DFT results

Within r²SCAN+rVV10, the band of the symmetric B-H stretch of BH2 bonded to two Si (one mode per cell) at the reacting site after the step BH3(g) → BH2* + H* (at neighbouring atoms of two dimers in one row (bare Si and bare Si)) on otherwise H-terminated Si(001)-2×1 (cell covering 2.4 square nanometres) (remark: the product may have lower forms) is found to have a harmonic wavenumber of 2542 cm-1, an anharmonic wavenumber (Morse estimate) of 2441 cm-1 and a harmonic wavenumber with D in place of H of 1841 cm-1.
Within RPBE at r²SCAN's lattice, the vacancy–B complex (V_{N}–B_{Al}) in aluminum nitride AlN (charge +3, Cs symmetry, local vibrational mode: the 2nd highest of 2) (remark: may lie within the host's longitudinal optical band) is found to have a harmonic wavenumber of 965 cm-1.
Within DFT-PBEsol, the band of the bend of OH bonded to Si (the highest in wavenumber of 3 such; one mode per cell) at the reacting site before the step O-Ru(C5H5)(CO)2* + H2O → O-Ru(OH)(CO)2* + CpH (earlier: RuCpEt(CO)2 binds at O-H and loses Et as C2H6) on (101) surface of α-cristobalite SiO₂ with 4.9 Q³ silanols/nm² (cell covering 1.6 square nanometres) (remark: such values missed their lab check in r2SCAN+rVV10) is found to have a harmonic wavenumber of 1099 cm-1.
Within RPBE at r²SCAN's lattice, N on O's site next to Sr on Hf's site in HfZrO4 in Pc (polar orthorhombic phase, Hf and Zr in alternate (001) planes, charge +1, at a 3-fold site of O, C1 symmetry, local vibrational mode: the only one) (remark: its lab check passed, but had no case like this) is found to have a harmonic wavenumber of 890 cm-1.